Computed values

* monoclinic HfO2 (P2_1/c), Ta-Mg pair (Ta_Hf–Mg_Hf), charge -2, spin 1/2, about C1 symmetry, nucleus: Ta with 7 O at 1.98 to 2.25 Å, part of the defect and with the most spin: DD-PBE0 on HSE06 geometries (remark: transition-metal guests' couplings missed their lab check; the orbital term is left out, and may be large; the isotropic part lacks core polarization) anisotropic hf constant b(¹⁸¹Ta) (defined by A∥ = a + 2b) -69.6 MHz